cubic MgS in F-43m, substitutional Al impurity at the Mg site (Al_{Mg}), in the growth regime where the defect forms most readily | r²SCAN with HSE06 band edges (remark: further charges may be stable) | defect formation enthalpy with the Fermi energy at midgap: -0.52 eV
orthorhombic Zr3O3N2 in Cmcm, N self-interstitial (N_{i}), in the growth regime where the defect forms most readily | r²SCAN with HSE06 band edges (remark: further charges may be stable) | formation energy (charge +3, Fermi level at VBM): -0.98 eV | formation energy (charge +2, Fermi level at VBM): 0.50 eV | formation energy (charge +1, Fermi level at VBM): 1.76 eV | formation energy (charge 0, Fermi level at VBM): 3.35 eV | formation energy (charge -1, Fermi level at VBM): 5.33 eV | formation energy (charge -2, Fermi level at VBM): 9.07 eV
rhombohedral RhFeTi2Sb2 in R3m, (10-11) surface, outermost layer Rh, subsurface Ti | DFT-r2SCAN | work function: 3.48 eV
sinoite (Si2N2O), Al–P complex (Al_{Si}–P_{Si}) | DFT-HSE06 | binding energy (Al_{Si}^{0} + P_{Si}^{+} → (Al_{Si}-P_{Si})^{+}, energy cost of separating the pair): 0.49 eV | binding energy (Al_{Si}^{-} + P_{Si}^{+} → (Al_{Si}-P_{Si})^{0}, energy cost of separating the pair): 1.05 eV | binding energy (Al_{Si}^{-} + P_{Si}^{-} → (Al_{Si}-P_{Si})^{2-}, energy cost of separating the pair): -0.38 eV